Computed values

Within r2SCAN+rVV10, CdGaSbTe [R3m] (temperature: 300, grain: 50) is found to have a highest principal lattice thermal conductivity (LTC) at 300 K from an r2SCAN phonon BTE calculation of 7.45 W/(m K), a lattice contribution to the thermal conductivity at 300 K (directional average, single isotope per element, r2SCAN + BTE) of 7.10 W/(m K), a four-phonon scattering fraction for heat-carrying modes at 300 K from the Boltzmann transport equation with r2SCAN of 21.8 %, a MFP below which phonons contribute 50% of κ_lat at 300 K (r²SCAN, BTE) of 52.3 nm, a lattice thermal conductivity along the a axis at 300 K from the Boltzmann transport equation with r2SCAN of 7.45 W/(m K) and a r2SCAN lattice thermal conductivity κ_L in the b direction at 300 K from the phonon Boltzmann equation of 7.45 W/(m K).

orthorhombic LaScO3 was studied in r2SCAN meta-GGA, where its highest principal lattice thermal conductivity (LTC) at 300 K from an r2SCAN phonon BTE calculation equals 5.51 W/(m K).

Within r2SCAN meta-GGA, Ga3AlSb4 [P-43m] is found to have a highest principal lattice thermal conductivity (LTC) at 300 K from an r2SCAN phonon BTE calculation of 40.69 W/(m K).

LuGaO3 [P63cm] was studied in r2SCAN meta-GGA, where its highest principal lattice thermal conductivity (LTC) at 300 K from an r2SCAN phonon BTE calculation equals 17.03 W/(m K).

Within r2SCAN+rVV10, chalcopyrite AgGaSe2 is found to have a highest principal lattice thermal conductivity (LTC) at 300 K from an r2SCAN phonon BTE calculation of 0.71 W/(m K).

Within r2SCAN meta-GGA, monoclinic Y2WO6 is found to have a highest principal lattice thermal conductivity (LTC) at 300 K from an r2SCAN phonon BTE calculation of 5.72 W/(m K).

Within r2SCAN meta-GGA, half-Heusler TiCoSb is found to have a highest principal lattice thermal conductivity (LTC) at 300 K from an r2SCAN phonon BTE calculation of 24.97 W/(m K).

In2SiO5 [I41/amd] was studied in r2SCAN meta-GGA, where its highest principal lattice thermal conductivity (LTC) at 300 K from an r2SCAN phonon BTE calculation equals 12.34 W/(m K).